compound & space group & theory & plasma frequency [eV] & rms Fermi velocity [×10⁵ m/s] & resistivity times mean free path [×10⁻¹⁶ Ω m²] & lowest plasma frequency [eV] & highest plasma frequency [eV] & resistivity times mean free path along best axis [×10⁻¹⁶ Ω m²] \\
\hline
CaScPt$_{2}$Zn$_{2}$ & P$\bar{3}$m1, no. 164 & r2SCAN & 5.18 & 5.41 & 11.2 & 3.80 & 5.74 & 9.43 \\